Simulation summary

At the transition-state theory on rev-vdW-DF2//r2SCAN+rVV10 (no better than guessing on published processes) level, the initial uptake of bis(cyclopentadienyl)ruthenium after the inhibitor bis(dimethylamino)dimethylsilane (100 Pa; a layer with a one-molecule gap in each cell wherever it stays) on clean TiN(100) vs. amorphous Si3N4 (4.3 NH2/nm², 4.3 NH/nm²) (precursor partial pressure 10 Pa) (remark: this method missed its lab check on sticking probabilities; first steps on ideal surfaces, not a film's selectivity; one patch of a glass that a learned potential made; the limits are for a further step that takes 1 s or no time; the slab has a lower form; this approach missed its lab check on selectivity; uptake on TiN(100) is rough) shows a lower limit of log10 of the uptake rate on TiN(100) over that on Si3N4 at 150 °C of 11.9, a lower limit of log10 of the uptake rate on TiN(100) over that on Si3N4 at 250 °C of 9.8, a lower limit of log10 of the uptake rate on TiN(100) over that on Si3N4 at 350 °C of 8.4, an upper bound on log10(r_TiN(100)/r_Si3N4) at 150 °C of 16.9, an upper bound on log10(r_TiN(100)/r_Si3N4) at 250 °C of 13.9 and an upper bound on log10(r_TiN(100)/r_Si3N4) at 350 °C of 11.8.